{"formula": "AlN", "case": "N_Al defect, net spin 0 μB at charge +2 and 1 μB at charge +1", "xc": "DD-r²SCAN", "remark": "a lower electronic state was found; such values missed their lab check", "E_rel (q = +2, from the q = +1 geometry) [eV]": 1.12, "mean number of phonons emitted (Huang–Rhys factor) on relaxing in charge state +2 from the charge +1 geometry": 17, "ħω_eff, charge state q = +2, along the +2/+1 configuration coordinate [meV]": 62, "E_rel (q = +1, from the q = +2 geometry) [eV]": 2.80, "mean number of phonons emitted (Huang–Rhys factor) on relaxing in charge state +1 from the charge +2 geometry": 67, "ħω_eff, charge state q = +1, along the +2/+1 configuration coordinate [meV]": 40}